DFT results

compound  case  method  zero-point vibrational energy [eV]
gaseous Mo(CO)4(py)⁺  doublet, cation of: tetracarbonyl(pyridine)molybdenum  ωB97X-D3(BJ)  3.390
gaseous Sc(NMe2)2(OH)⁻  doublet, anion of: bis(dimethylamido)(hydroxo)scandium  ωB97X-D3(BJ)  4.697
gaseous MgH(NEt2)  name: (diethylamido)hydridomagnesium  ωB97X-D3(BJ)  3.903
gaseous Pt(CO)2(PMe3)⁻  doublet, anion of: dicarbonyl(trimethylphosphine)platinum  ωB97X-D3(BJ)  3.535
gaseous BCpMe2⁻  doublet, anion of: (cyclopentadienyl)dimethylborane  ωB97X-D3(BJ)  4.293
gaseous La(NH2)(NMe2)2⁺  doublet, cation of: amidobis(dimethylamido)lanthanum  ωB97X-D3(BJ)  5.029